Calculated properties

Crystal & Space group & Theory & Calculated VBM–CBM gap [eV] \\
\hline
copper telluride Cu$_2$Te$_3$ & No. 12 & optB86b-vdW & 0.00 \\